{"compound": "α-cristobalite SiO2(101) surface with 4.9 single silanol groups per nm²", "system": "band of the wag of OH2 bonded to Mg (mixed with the rock of OH2 bonded to Mg; skeletal bend at Si bonded to four O; one mode per cell) at the reacting site before the step Mg-O-H* + HfCl4 → Mg-O-HfCl3* + HCl (earlier: MgCp2 binds at O-H and loses Cp as CpH, then H2O replaces the grafted group's Cp with OH, releasing CpH), cell covering 1.6 square nanometres", "method": "PBEsol", "remark": "not checked against measurements; other bonds also changed, which the equation doesn't show", "infrared intensity (per cell, field normal to the surface) [km/mol]": 89}
{"compound": "clean Si(001)-2×1", "system": "band of the bend of SiH bonded to two Cl and Ge (the higher in wavenumber of 2 such; one mode per cell) at the reacting site after the step SiH2Cl2(g) → SiHCl2* + H* (at the two atoms of one dimer (bare Si and bare Ge)), 2.4 nm² cell", "method": "r2SCAN+rVV10", "remark": "not checked against measurements; the product may have lower forms", "infrared intensity (per cell, field normal to the surface) [km/mol]": 0.5}